Computed values

formula, symmetry, system, theory, result
Ta6S, P-1, interstitial F, r²SCAN, binding energy of a single interstitial F atom 2.38 eV; partial atomic volume of a single added F atom 6.4 Å3; total magnetic moment of the cell with one extra F atom relative to the pristine cell 0.00 μ_B
silver zinc gallium selenide (AgZn₂GaSe₄), I4̄2m, -, r2SCAN+rVV10, ρ_calc 5.53 g/cm^3; decomposition energy (negative if stable) 9 meV/atom; atomisation energy per atom 3.21 eV per atom